Computed values

Compound, Space group, System, Method, Remark, Result
*SiH2(CH3)2 → *SiH(CH3)2 + *H over Cu(111), -, -, RPBE//rev-vdW-DF2, not checked against measurements, reaction energy (each species adsorbed separately) -0.34 eV
"ZrO2, tetragonal, S.G. P42/nmc, cation sites 3.12% Ca and 6.25% Nb", -, "0 GPa, Zr29Nb2CaO64 quasirandom supercell, single configuration", r2SCAN+rVV10, this method missed its lab check, mean static permittivity (at fixed strain) 43.8; lowest principal static permittivity (at fixed strain) 20.6; middle principal static permittivity (at fixed strain) 52.9; highest principal static permittivity (at fixed strain) 58.0
the reaction CoCl2* + H* → CoCl* + HCl* on Si-terminated CoSi2(111), -, -, r2SCAN+rVV10//rev-vdW-DF2, this method puts whole depositions too far uphill, reaction energy (each species adsorbed separately) 1.31 eV
"(Ca, Zr) co-doped layered hexagonal AlN with 4.17% Ca and 4.17% Zr on the cation sites, layers held flat", -, "0 GPa, Al44Ca2Zr2N48 quasirandom supercell, single configuration", GGA-PBEsol, not checked against measurements, lattice constant a 3.350 Å; lattice constant c 4.207 Å
CH2NH adsorbed on the Al-terminated RuAl(100) surface, -, -, optB88-vdW//rev-vdW-DF2, the same calculation in rev-vdW-DF2 missed its lab check on binding energies, harmonic free energy of adsorption at 10 Pa (200 °C) -0.50 eV; harmonic free energy of adsorption at 10 Pa (300 °C) -0.23 eV; harmonic free energy of adsorption at 10 Pa (400 °C) 0.03 eV
Si2N2O, Cmc21, "C on N's site, charge -1, C1 symmetry, atom: the defect's C, with 3 Si as neighbours", PBEsol at r2SCAN's lattice, -, "single-atom (Einstein) wavenumber (stiffest axis, with all other atoms held) 1011 cm-1"
C2H6 adsorbed on Si-terminated MnP-type RhSi(011) (axes b < a < c), -, -, optB88-vdW//rev-vdW-DF2, the same calculation in rev-vdW-DF2 missed its lab check on binding energies, harmonic free energy of adsorption at 10 Pa (200 °C) 0.63 eV; harmonic free energy of adsorption at 10 Pa (300 °C) 0.82 eV; harmonic free energy of adsorption at 10 Pa (400 °C) 1.00 eV
an isolated pair of neutral Ru and In atoms, -, lowest electronic state found, scalar-relativistic r2SCAN, -, energy of the next electron configuration found above the lowest (0.35 Å apart) 0.49 eV; energy of the next electron configuration found above the lowest (0.4 Å apart) 0.47 eV; energy of the next electron configuration found above the lowest (0.45 Å apart) 0.10 eV; energy of the next electron configuration found above the lowest (0.5 Å apart) 0.11 eV; energy of the next electron configuration found above the lowest (1.1 Å apart) 0.87 eV; energy of the next electron configuration found above the lowest (1.2 Å apart) 0.82 eV
"a-SiCN:H (39 at.% H, Si36N22C28H54)", -, "reaction Si-C + HF → Si-F + H-C of one molecule with one Si-C bond, at one 1.91 Å bond picked as typical, with the attacked Si bonded to 1 N and 3 C, and the leaving C to 4 Si at angles of 99°, 102° and 108° to the bond, in the product", r2SCAN+rVV10, the glass is a bond-switching model, distance from the attacked Si to the leaving C 3.36 Å; distance from the attacked Si to the molecule's F 1.61 Å; distance from the molecule's F to the transferred H 2.20 Å; distance from the leaving C to the transferred H 1.09 Å
carbon (C), "Fd-3m, no. 227", "vacancy complexed with a H interstitial defect (V(C)–H(i)), charge -2, spin 1/2, about Cs symmetry, nucleus: H with 1 C at 1.10 Å, part of the defect, 1.96 Å from the atom with the most spin", r2SCAN on HSE06 geometries, -, isotropic ¹H hyperfine coupling a 2.02 MHz; axial ¹H hyperfine coupling b (A∥ = a + 2b) -7.10 MHz; net spin on the atom (in its Voronoi cell) 0.042 electrons
amorphous Ga-Zn oxide (Ga:Zn = 1:1), -, "Zn atom (neighbours O at 1.91, 2.00, 2.06 and 2.09 Å; nearest metal Zn at 2.66 Å; 4.35 Å from the defect) at an O vacancy (charge +1; the missing O was bonded to 2 Ga and 2 Zn; nearest metals Ga at 1.7 Å, Zn at 2.0 Å, Ga at 2.5 Å, Zn at 2.7 Å and Zn at 2.9 Å)", HSE06 on r2SCAN geometries, a learned potential made the glass; this form is never the stable one in HSE06, net s spin on the atom (in its PAW sphere) 0.002 electrons; net p spin on the atom (in its PAW sphere) 0.001 electrons; net d spin on the atom (in its PAW sphere) 0.000 electrons
"OH-terminated m-HfO2(-111) (terminal OH: 2.3 nm⁻², bridging OH: 2.3 nm⁻²)", -, "O atom (bonded to C) of intact adsorbed CO, surface concentration Γ = 0.76 nm⁻²", r2SCAN ΔSCF on r2SCAN+rVV10 geometries, "not checked against measurements; less sure, as electrons probably drifted into a level that the hole pulls down", core-level O 1s binding-energy shift (relative to O bonded to C in gaseous CO) -2.19 eV; final-state (screening) part of the O 1s shift (relative to O bonded to C in gaseous CO) -2.73 eV
VSi2, P6222, "free-standing 0.21 nm thick (0001) film, 1 atomic layer, 300 K, current along [11-20]", r²SCAN, "not checked against measurements; magnetic here, unlike the bulk, perhaps spuriously", ballistic conductance per width 3.84 G₀/nm; ballistic conductance per cross-sectional area 1.41 ×10¹⁵ S/m²; ratio to the bulk's ballistic conductance per area 3.46; ratio to the bulk's conductivity (at the same constant relaxation time) 13.4; share of the ballistic conductance in the majority spin channel 41 %
a-InGaZnO4:O_i, -, "site giving a peroxo group in the 0 state, bound through one O to two Ga at 1.95 and 2.16 Å and through the other to Zn at 1.99 Å and Ga at 2.03 Å, E_F at the CB edge, μ_O taken from ½O2", HISS, "a learned potential made the glass; not checked against measurements, and a related check on crystals missed; one site in one model; includes a lasting rearrangement of the glass", formation energy (charge -2) -1.29 eV
amorphous In2O3, -, "O atom (bonded to 4 In; 3.92 Å from the defect) at interstitial H (charge +1; as a hydroxyl; nearest metals In at 2.5 Å, In at 2.6 Å, In at 2.9 Å, In at 3.1 Å and In at 3.3 Å)", LAK on r2SCAN geometries, such values missed their lab check; a learned potential made the glass; the structure isn't a minimum in HSE06, quadrupole coupling C_Q of ¹⁷O 1.99 MHz
aluminum nitride (AlN), "P63mc, no. 186", "wurtzite-type, uniaxial tension along [2-1-10] superimposed on a constant 4 GPa hydrostatic pressure, other stresses relaxed, stress and strain excluding the hydrostatic preload", r²SCAN, -, volume change (at 1% tensile strain) 0.5 %; volume change (at 2.5% tensile strain) 1.1 %; volume change (at 5% tensile strain) 2.1 %; volume change (at 7.5% tensile strain) 2.9 %; volume change (at 10% tensile strain) 3.4 %; volume change (at 12.5% tensile strain) 3.6 %
NbAs, I41md, "free-standing 1.02 nm diameter [100] nanowire, 16 atoms per repeat, as Nb8As8, 300 K, current along the wire", r²SCAN, "not checked against measurements; partly reconstructed from the ideal cut; magnetic here, unlike the bulk, perhaps spuriously", ballistic conductance (Fermi level shifted by -0.2 eV) 3.15 G₀; ballistic conductance (Fermi level shifted by -0.1 eV) 2.36 G₀; ballistic conductance (Fermi level shifted by +0.1 eV) 3.60 G₀; ballistic conductance (Fermi level shifted by +0.2 eV) 3.79 G₀
a-In-Zn-O (cation ratio In:Zn = 1:1), -, "O atom (neighbours Zn at 1.97 Å (which has 4 O), In at 2.17 Å (6 O), In at 2.17 Å (6 O), In at 2.22 Å (5 O)), quenched, defect-free, sample ID 3", LAK ΔSCF on r2SCAN geometries, not checked against measurements; a learned potential made the glass, core-level O 1s binding-energy shift (relative to its element's mean in the defect-free film) -0.05 eV
an isolated pair of neutral V and Nb atoms, -, "lowest electronic state found, relative to the separate atoms", scalar-relativistic LDA, not checked against measurements, interaction energy (1.2 Å apart) 28.79 eV; interaction energy (1.3 Å apart) 13.55 eV; interaction energy (1.4 Å apart) 4.438 eV; interaction energy (1.5 Å apart) -0.691 eV; interaction energy (1.6 Å apart) -3.529 eV; interaction energy (1.8 Å apart) -5.389 eV
polar Pca2₁ phase of Hf0.5Zr0.5O2 with 6.25 cat.% Al and compensating vacancies on 1.56% of O sites, -, "(111) layer under equibiaxial strain of -1%, one Hf15Zr15Al2O63 special quasi-random cell, domain-wall-free switching through Pbcm with oxygen displaced across the cation layers", r²SCAN, the same calculation in r2SCAN+rVV10 missed its lab check; real films switch at far lower fields, intrinsic coercive field from the path's steepest slope (forward) 18.3 MV/cm; intrinsic coercive field from the path's steepest slope (backward) 15.5 MV/cm
BaRh2B2, I4/mmm, r2SCAN structure, HSE06 + Boltzmann transport with a constant relaxation time, the same calculation in r2SCAN missed its lab check on Hall coefficients for a constant mean free path; the mean Hall coefficient's sign depends on the scattering that is assumed, ordinary weak-field Hall coefficient at 295 K (negative if electron-like) (field along a) -10.6 ×10⁻¹⁰ m³/C; ordinary weak-field Hall coefficient at 295 K (negative if electron-like) (field along c) 16.2 ×10⁻¹⁰ m³/C; ordinary weak-field Hall coefficient at 295 K (negative if electron-like) (averaged over directions) -1.63 ×10⁻¹⁰ m³/C
"As dangling bond (backed by one Al, one Ga and one In) with added OH near the interface of Al2O3 on As-terminated In0.5Ga0.5As(001)", -, "0.8 Å deep in In0.5Ga0.5As, measured from interface 2, its As-terminated (001) bottom face adjoining Al2O3", HSE, one site in one model; shallow levels aren't counted; a lower structure may be missing; the passivant also bonds to other atoms; the passivant doesn't stay bonded at the defect; the defect moves or rebonds away from this site; a nearby site is lower; a lower state of another sort isn't counted, stable charge with the Fermi level at the VBM of In0.5Ga0.5As 0.00 e; stable charge with the Fermi level at the CBM of In0.5Ga0.5As -2 e
"1T-PtSe2 monolayer, free-standing, with one top-side Se point vacancy and one Cd atom", -, -, rev-vdW-DF2 on r2SCAN+rVV10 geometries, not checked against measurements; assumes that the spin changes freely, barrier to pass through the sheet from where it lands (from above) 1.74 eV; barrier to pass through the sheet from where it lands (from below) 1.02 eV
0.5 ML O(3-fold hollow)/Mo(110)-(2×1), -, "surface Mo atom (bonded to O and 10 Mo, and to N of the adsorbate; 1.0 Å below the adsorbate-free surface's top heavy atom) beside intact adsorbed NH3, surface concentration Γ = 0.89 nm⁻²", r2SCAN ΔSCF on r2SCAN+rVV10 geometries, -, "core-level Mo 3d5/2 binding energy (from the Fermi level, calibrated to one measured line) 228.13 eV; core-level Mo 3d5/2 binding-energy shift (relative to the substrate's own line) 0.24 eV; initial-state part of the Mo 3d5/2 shift (relative to the substrate's own line) 0.39 eV; final-state (screening) part of the Mo 3d5/2 shift (relative to the substrate's own line) -0.15 eV"
Ruddlesden-Popper-type Sr4Ti3O10, -, "stress-free, space group Cmce", GGA-PBEsol, not checked against measurements, "lowest zone-center optical phonon (34-atom cell, no LO-TO splitting) 33 cm-1; highest zone-center optical phonon (34-atom cell, no LO-TO splitting) 816 cm-1"
electron-attachment-induced cleavage of vapor-phase HfHF2 into neutral HfF2 and the atomic hydrogen anion, -, -, ωB97M-V//ωB97X-D3(BJ), not checked against measurements; the spin-orbit correction may lower a closed shell slightly too much, thermochemical threshold energy at 0 K 2.13 eV
ordered Hf0.5Zr0.5O2, "Pc, no. 7", "substitutional Cu on the Hf site (CuHf), M_tot = 3 μ_B at q = 0, M_tot = 2 μ_B at q = -1", HISS, "the same atoms are lower as another defect; the spin is unsure; a lower electronic state was found; a real capture probably passes through an excited state; the host also self-traps holes; such barriers missed their lab check, and real ones can be far lower", Marcus capture barrier (hole capture at charge -1) 0.02 eV
the gas-phase dissociative electron attachment e⁻ + ZnCl2(NMe3) → ZnCl(NMe3) + Cl⁻, -, -, B2GP-PLYP-D3(BJ)//ωB97X-D3(BJ), not checked against measurements, thermochemical threshold energy at 0 K 1.13 eV
"(Zn, Ta)-codoped w-GaN with Zn on 4.17% and Ta on 2.08% of cation sites", -, "0 GPa, Ga45Zn2TaN48 quasirandom supercell, single configuration", r2SCAN+rVV10, -, mean Bader charge of Ga 1.67 e; mean Bader charge of Zn 1.12 e; mean Bader charge of Ta 2.52 e; mean Bader charge of N -1.66 e
a-Si3N4 with 4.3 NH2/nm² and 4.3 NH/nm², -, "reaction SiMe3(NHSiMe3) → hmds* + H* (by N-H scission, opening one of the surface's Si-N bonds; SiMe3(NHSiMe3) = hexamethyldisilazane), at a gas pressure of 10 Pa, in a 1.16 nm² simulation cell", transition-state theory on ωB97M-V//r2SCAN+rVV10, r2SCAN+rVV10 missed its lab check on sticking probabilities; its edge-sharing tetrahedra may be unusually reactive; one patch of a glass that a learned potential made; the saddle covers only part of the step; the slab has a lower form; with estimated vibrations, log10 of the rate constant of the reaction from the adsorbed state in s⁻¹ (250 °C) -9.6
Σ3 (112)[1-10] symmetric tilt CSL boundary in CsCl-type RhAl with Al substituted by Mn, -, "most favorable segregation site, 1 solute per 0.87 nm²", r²SCAN, -, shortest Mn-Al distance from the solute 2.60 Å; shortest Mn-Rh distance from the solute 2.62 Å; Bader charge of the Mn solute 0.72 e; Hirshfeld magnetic moment of the Mn solute 3.90 μB; Voronoi volume of the Mn solute 14.2 Å³
wurtzite GaN containing 4.17 at.% dysprosium relative to total cations, -, "0 GPa, Ga46Dy2N48 quasirandom supercell, single configuration", r²SCAN, not checked against measurements, static permittivity perpendicular to c (at fixed strain) 9.89; static permittivity along c (at fixed strain) 11.01